Simulation summary

a-InGaZnO (In:Ga:Zn = 10:1:1), O atom (bonded to 4 In; 3.70 Å from the defect) at interstitial H (charge -1; as a hydroxyl; nearest metals In at 2.4 Å, In at 2.5 Å, In at 2.6 Å, In at 2.7 Å and In at 2.9 Å) by r2SCAN (remark: not checked against measurements; a learned potential made the glass; the structure isn't a minimum in HSE06; it may ionize in a larger cell; metals trap two of the electrons, and in HSE06 such forms are almost never as stable as charge +1; includes a lasting rearrangement of the glass; without the cell's charged background, about 0.2 eV higher per unit of positive charge; with the core hole its sign may differ) -> initial-state O 1s core-level binding energy shift relative to the O average in the defect-free film 0.17 eV, defect-induced initial-state shift in the O 1s binding energy of the same atom -0.24 eV
InGaZnO$_{4}$ in a low-density amorphous state at 4.75 g/cm³, O atom (bonded to 1 In and 3 Zn; 3.56 Å from the defect) at an O vacancy (charge +2; the missing O was bonded to 1 In, 1 Ga and 1 Zn; nearest metals Zn at 2.3 Å, In at 3.3 Å, Ga at 3.3 Å and In at 3.6 Å) by r2SCAN (remark: not checked against measurements; a learned potential made the glass; without the cell's charged background, about 0.2 eV higher per unit of positive charge; with the core hole its sign may differ) -> initial-state O 1s core-level binding energy shift relative to the O average in the defect-free film 0.88 eV, defect-induced initial-state shift in the O 1s binding energy of the same atom 0.12 eV
a-InGaZnO (In:Ga:Zn = 1:1:2), O atom (bonded to 1 In, 1 Ga and 1 Zn; to 1 In, 1 Ga and 2 Zn without the defect; 2.84 Å from the defect) at an O vacancy (charge +2; the missing O was bonded to 1 In and 3 Zn; nearest metals In at 2.1 Å, Zn at 2.3 Å, Zn at 2.5 Å, Zn at 2.8 Å and Ga at 3.4 Å) by r2SCAN (remark: not checked against measurements; a learned potential made the glass; without the cell's charged background, about 0.2 eV higher per unit of positive charge; with the core hole its sign may differ) -> initial-state O 1s core-level binding energy shift relative to the O average in the defect-free film 0.10 eV, defect-induced initial-state shift in the O 1s binding energy of the same atom -0.03 eV
a-InGaZnO (In:Ga:Zn = 2:1:1), O atom (bonded to 2 In and 1 Zn; 3.30 Å from the defect) at an O vacancy holding one H (charge -1; as H on metal; the missing O was bonded to 4 In; nearest metals In at 1.9 Å, In at 2.4 Å, In at 2.7 Å, In at 2.9 Å and In at 3.5 Å) by r2SCAN (remark: not checked against measurements; a learned potential made the glass; it may ionize in a larger cell; metals trap two of the electrons, and in HSE06 such forms are almost never as stable as charge +1; without the cell's charged background, about 0.2 eV higher per unit of positive charge; with the core hole its sign may differ) -> initial-state O 1s core-level binding energy shift relative to the O average in the defect-free film 0.02 eV, defect-induced initial-state shift in the O 1s binding energy of the same atom -0.01 eV
amorphous Ga-Zn oxide (Ga:Zn = 1:2), O atom (bonded to 1 Ga and 2 Zn; 3.32 Å from the defect) at an O vacancy (charge +2; the missing O was bonded to 4 Zn; nearest metals Zn at 2.2 Å, Zn at 2.6 Å, Zn at 3.0 Å, Ga at 3.1 Å and Zn at 3.2 Å) by r2SCAN (remark: not checked against measurements; a learned potential made the glass; without the cell's charged background, about 0.2 eV higher per unit of positive charge; with the core hole its sign may differ) -> initial-state O 1s core-level binding energy shift relative to the O average in the defect-free film 0.16 eV, defect-induced initial-state shift in the O 1s binding energy of the same atom 0.16 eV
amorphous In-Ga-Zn oxide (In:Ga:Zn = 1:1:4), O atom (bonded to 1 In, 1 Ga and 2 Zn; 2.87 Å from the defect) at interstitial H (charge -1; as H on metal; nearest metals Ga at 1.5 Å, Ga at 2.3 Å, Zn at 2.5 Å, Zn at 3.0 Å and Ga at 3.1 Å) by r2SCAN (remark: not checked against measurements; a learned potential made the glass; usually not the lowest form at this charge; without the cell's charged background, about 0.2 eV higher per unit of positive charge; with the core hole its sign may differ) -> initial-state O 1s core-level binding energy shift relative to the O average in the defect-free film 0.00 eV, defect-induced initial-state shift in the O 1s binding energy of the same atom -0.10 eV
amorphous In-Ga-Zn oxide (In:Ga:Zn = 5:1:6), O atom (bonded to 1 In and 3 Zn; 3.06 Å from the defect) at interstitial H (charge +1; as a hydroxyl; nearest metals Zn at 2.2 Å, Zn at 2.3 Å, Zn at 2.4 Å, In at 2.8 Å and In at 2.9 Å) by r2SCAN (remark: not checked against measurements; a learned potential made the glass; without the cell's charged background, about 0.2 eV higher per unit of positive charge; with the core hole its sign may differ) -> initial-state O 1s core-level binding energy shift relative to the O average in the defect-free film 0.14 eV, defect-induced initial-state shift in the O 1s binding energy of the same atom 0.10 eV
a-InGaZnO (In:Ga:Zn = 2:1:3), O atom (bonded to 1 In and 3 Zn; 2.92 Å from the defect) at an O vacancy holding one H (charge +1; as H on metal; the missing O was bonded to 1 In, 1 Ga and 2 Zn; nearest metals Ga at 1.8 Å, Zn at 2.0 Å, Zn at 2.4 Å, In at 2.6 Å and Zn at 3.5 Å) by r2SCAN (remark: not checked against measurements; a learned potential made the glass; without the cell's charged background, about 0.2 eV higher per unit of positive charge; with the core hole its sign may differ) -> initial-state O 1s core-level binding energy shift relative to the O average in the defect-free film 0.21 eV, defect-induced initial-state shift in the O 1s binding energy of the same atom 0.23 eV
amorphous In-Zn mixed oxide with a molar In-to-Zn ratio of 2:1, O atom (bonded to 2 In and 2 Zn; to 2 In and 1 Zn without the defect; 2.96 Å from the defect) at an O vacancy (charge +2; the missing O was bonded to 1 In and 3 Zn; nearest metals Zn at 2.0 Å, Zn at 2.0 Å, Zn at 2.3 Å, In at 2.7 Å and In at 3.3 Å) by r2SCAN (remark: not checked against measurements; a learned potential made the glass; without the cell's charged background, about 0.2 eV higher per unit of positive charge; with the core hole its sign may differ) -> initial-state O 1s core-level binding energy shift relative to the O average in the defect-free film 0.01 eV, defect-induced initial-state shift in the O 1s binding energy of the same atom 0.37 eV
amorphous In-Ga mixed oxide with a molar In-to-Ga ratio of 1:1, O atom (bonded to 3 In and 1 Ga; 3.75 Å from the defect) at interstitial H (charge -1; as a hydroxyl; nearest metals Ga at 2.4 Å, In at 2.6 Å, Ga at 2.9 Å, Ga at 3.0 Å and Ga at 3.1 Å) by r2SCAN (remark: not checked against measurements; a learned potential made the glass; metals trap two of the electrons, and in HSE06 such forms are almost never as stable as charge +1; includes a lasting rearrangement of the glass; without the cell's charged background, about 0.2 eV higher per unit of positive charge; with the core hole its sign may differ) -> initial-state O 1s core-level binding energy shift relative to the O average in the defect-free film 0.04 eV, defect-induced initial-state shift in the O 1s binding energy of the same atom -0.15 eV
amorphous In-Zn oxide (In:Zn = 5:1), O atom (bonded to 4 In; 3.19 Å from the defect) at an O vacancy holding one H (charge -1; as H on metal; the missing O was bonded to 3 In; nearest metals In at 1.9 Å, In at 2.0 Å, In at 2.4 Å, In at 2.7 Å and Zn at 4.0 Å) by r2SCAN (remark: not checked against measurements; a learned potential made the glass; the structure isn't a minimum in HSE06; it may ionize in a larger cell; metals trap two of the electrons, and in HSE06 such forms are almost never as stable as charge +1; without the cell's charged background, about 0.2 eV higher per unit of positive charge; with the core hole its sign may differ) -> initial-state O 1s core-level binding energy shift relative to the O average in the defect-free film -0.01 eV, defect-induced initial-state shift in the O 1s binding energy of the same atom -0.10 eV
a-InGaZnO (In:Ga:Zn = 3:1:2), O atom (bonded to 1 In, 1 Ga and 1 Zn; 2.55 Å from the defect) at an O vacancy (charge +2; the missing O was bonded to 3 In and 1 Zn; nearest metals In at 2.4 Å, In at 2.4 Å, In at 2.4 Å, Zn at 2.9 Å and In at 3.2 Å) by r2SCAN (remark: not checked against measurements; a learned potential made the glass; without the cell's charged background, about 0.2 eV higher per unit of positive charge; with the core hole its sign may differ) -> initial-state O 1s core-level binding energy shift relative to the O average in the defect-free film 0.23 eV, defect-induced initial-state shift in the O 1s binding energy of the same atom 0.21 eV
a-InGaZnO (In:Ga:Zn = 5:1:3), O atom (bonded to 3 In and 1 Zn; 3.02 Å from the defect) at interstitial H (charge -1; as a hydroxyl; nearest metals Zn at 2.4 Å, In at 2.6 Å, In at 2.7 Å, In at 2.7 Å and In at 2.8 Å) by r2SCAN (remark: not checked against measurements; a learned potential made the glass; it may ionize in a larger cell; metals trap two of the electrons, and in HSE06 such forms are almost never as stable as charge +1; without the cell's charged background, about 0.2 eV higher per unit of positive charge; with the core hole its sign may differ) -> initial-state O 1s core-level binding energy shift relative to the O average in the defect-free film -0.31 eV, defect-induced initial-state shift in the O 1s binding energy of the same atom -0.21 eV
amorphous Ga-Zn mixed oxide with a molar Ga-to-Zn ratio of 2:1, O atom (neighbours Ga at 1.87 Å (which has 5 O), Zn at 1.87 Å (3 O), Zn at 1.93 Å (4 O)), defect-free, quenched sample 2 by r2SCAN (remark: not checked against measurements; a learned potential made the glass) -> initial-state O 1s core-level binding energy shift relative to the O average in the defect-free film -0.43 eV
a-InGaZnO (In:Ga:Zn = 4:2:3), O atom (of a hydroxyl; neighbours Ga at 1.84 Å (which has 4 O), Zn at 1.93 Å (4 O); H at 1.039 Å; 1.04 Å from the defect) at interstitial H (charge -1; as a hydroxyl; nearest metals Ga at 2.2 Å, Zn at 2.2 Å, Ga at 2.5 Å, Zn at 2.6 Å and In at 3.1 Å) by r2SCAN (remark: not checked against measurements; a learned potential made the glass; metals trap two of the electrons, and in HSE06 such forms are almost never as stable as charge +1; includes a lasting rearrangement of the glass; without the cell's charged background, about 0.2 eV higher per unit of positive charge; with the core hole its sign may differ) -> initial-state O 1s core-level binding energy shift relative to the O average in the defect-free film -0.10 eV, defect-induced initial-state shift in the O 1s binding energy of the same atom -0.42 eV
amorphous In-Zn oxide (In:Zn = 1:1), O atom (bonded to 2 In and 2 Zn; 2.83 Å from the defect) at an O vacancy holding two H (charge 0; as two H on metals; the missing O was bonded to 2 In and 1 Zn; nearest metals Zn at 1.9 Å, In at 2.0 Å, In at 2.1 Å, In at 3.1 Å and In at 3.4 Å) by r2SCAN (remark: not checked against measurements; a learned potential made the glass; includes a lasting rearrangement of the glass; with the core hole its sign may differ) -> initial-state O 1s core-level binding energy shift relative to the O average in the defect-free film -0.40 eV, defect-induced initial-state shift in the O 1s binding energy of the same atom 0.06 eV